A (10-10)-oriented surface of Ca$_2$Pd$_3$Sb [No. 194] (4.8 Å slab) was studied in DFT-r2SCAN, where its mean nearest-neighbour (NN) spacing equals 2.819 angstrom, its film thickness (nucleus to nucleus) equals 3.599 angstrom and its minimum distance between any two atoms equals 2.639 angstrom. Within DFT-HSE06, a (110)-oriented surface of AlN [No. 136] (16.8 Å slab) is found to have a mean nearest-neighbour (NN) spacing of 1.833 angstrom, a film thickness (nucleus to nucleus) of 14.65 angstrom and a minimum distance between any two atoms of 1.727 angstrom. The (100) surface of Cd5SeTe4 [Imm2] (9.1 Å film) was studied in DFT-HSE06, where its mean nearest-neighbour (NN) spacing equals 2.723 angstrom, its film thickness (nucleus to nucleus) equals 7.436 angstrom and its minimum distance between any two atoms equals 2.599 angstrom. A (10-10) surface slab of RhPdAs (around 11 Å in thickness, indices relative to the ordered structure's axes, outermost Pd exchanged for Cu) was studied in DFT-PBEsol, where its mean nearest-neighbour (NN) spacing equals 2.436 angstrom, its geometric thickness (center to center of the outermost atoms) equals 9.329 angstrom and its separation between a replacement atom and the closest atom in the rest of the thin film equals 2.442 angstrom. A (010)-oriented surface of La$_3$Pt$_2$NiZnSn$_2$ [No. 38] (6.5 Å slab) was studied in DFT-r2SCAN, where its mean nearest-neighbour (NN) spacing equals 2.753 angstrom, its film thickness (nucleus to nucleus) equals 4.907 angstrom and its minimum distance between any two atoms equals 2.615 angstrom. Within DFT-r2SCAN, a (010)-oriented surface of Ti$_3$Se$_4$ [No. 12] (3.5 Å slab) is found to have a mean nearest-neighbour (NN) spacing of 2.497 angstrom, a film thickness (nucleus to nucleus) of 2.500 angstrom and a minimum distance between any two atoms of 2.496 angstrom. Within DFT-r2SCAN, a (110)-oriented surface of NbRuNiAl [No. 216] (4.3 Å slab) is found to have a mean nearest-neighbour (NN) spacing of 2.464 angstrom, a film thickness (nucleus to nucleus) of 2.177 angstrom and a minimum distance between any two atoms of 2.415 angstrom. Within DFT-HSE06, the (010) surface of MgCN2 [Pnma] (8.1 Å film) is found to have a mean nearest-neighbour (NN) spacing of 1.440 angstrom, a film thickness (nucleus to nucleus) of 6.662 angstrom and a minimum distance between any two atoms of 1.213 angstrom.